| crystal | symmetry | system | method | remark | Huang Rhys factor (charge -2, from the geometry of charge -3) | effective phonon energy (charge -2, along the -2/-3 configuration coordinate) [meV] | Huang Rhys factor (charge -3, from the geometry of charge -2) | effective phonon energy (charge -3, along the -2/-3 configuration coordinate) [meV] | emission width at 0 K (hole capture at charge -3) [eV] |
|---|---|---|---|---|---|---|---|---|---|
| alpha-quartz SiO2 | P3221 | Mg on Si's site next to P on Si's site, net spin 1 μB at charge -2 and 0 μB at charge -3 | DD-r²SCAN | one charge is never the lowest (negative U); the pair isn't bound at some charges; an unsure charge correction; one vibration describes it poorly; such values missed their lab check | 58 | 50 | 47 | 61 | 0.53 |